Simulation summary

According to DD-PBE0 on HSE06 geometries, a Li-on-Mg substitution (Li<sub>Mg</sub>) in MgO (magnesium monoxide) (charge +1, spin 1, about Cs symmetry, nucleus: Li with 6 O at 1.96 to 2.31 Å, part of the defect, 2.31 Å from the atom with the most spin) (remark: HSE06, which gave the structure, may spread the hole too far) has an isotropic ⁷Li hyperfine coupling a of -7.50 MHz, an axial ⁷Li hyperfine coupling b (A∥ = a + 2b) of 0.75 MHz, a quadrupole coupling eQVzz/h of ⁷Li of -0.10 MHz and a net spin on the atom (in its Voronoi cell) of -0.005 electrons.